Simulation summary

We ran rev-vdW-DF2//r2SCAN+rVV10 on a full inhibitor layer of trimethoxy(propyl)silane (bound by Si(nPr)(OMe)3 + H* → SiC5H13O2* + CH4O) on (0001) surface of wurtzite CoO bearing 5.7 bridging OH groups per square nanometre, representing cobalt native oxide (2.8 molecules per nm² in a 1.40 nm² surface cell) (remark: r2SCAN+rVV10 missed its lab check on layers' densities and losses; this method nearly closes the oxide's gap) and found that its mean reaction energy per molecule is -0.79 eV.
We ran optB88-vdW//r2SCAN+rVV10 on a full inhibitor layer of pinacolborane (bound by HBpin → HBpin*) on bare TiN(100) surface (2.2 molecules per nm² in a 1.78 nm² surface cell) (remark: r2SCAN+rVV10 missed its lab check on layers' densities and losses; its electronic state is in doubt) and found that its mean reaction energy per molecule is -1.73 eV.
We ran r2SCAN+rVV10 on a full inhibitor layer of pinacolborane (bound by HBpin → BC6H12O2* + ½ H2) on bare W(110) (1.48 nm² cell, 2.7 molecules per nm²) (remark: this method missed its lab check on layers' densities and losses) and found that its mean reaction energy per molecule is -1.46 eV.
When a full inhibitor layer of (dimethylamino)dimethyl(octyl)silane (bound by SiMe2(nOct)(NMe2) + H* → SiC10H23* + C2H7N) on amorphous HfO2 with 6.7 OH per nm² (1.19 nm² cell, 2.5 molecules per nm²) is calculated with rev-vdW-DF2//r2SCAN+rVV10 (remark: r2SCAN+rVV10 missed its lab check on layers' densities and losses; one patch of a glass that a learned potential made; sensitive to the site; this layer may not form), the mean reaction energy per molecule is -1.07 eV.
We ran r2SCAN+rVV10 on a full inhibitor layer of hexanethiol (bound by HexSH → C6H13S* + ½ H2) on pristine Mo(110) (5.9 molecules per nm² in a 1.54 nm² surface cell) (remark: this method missed its lab check on layers' densities and losses) and found that its mean reaction energy per molecule is -2.90 eV.
When a full inhibitor layer of (dimethylamino)trimethylsilane (bound by SiMe3(NMe2) → SiC5H14N* + ½ H2) on pristine Ir(111) (1.9 molecules per nm² in a 1.59 nm² surface cell) is calculated with rev-vdW-DF2//r2SCAN+rVV10 (remark: r2SCAN+rVV10 missed its lab check on layers' densities and losses), the mean reaction energy per molecule is -0.90 eV.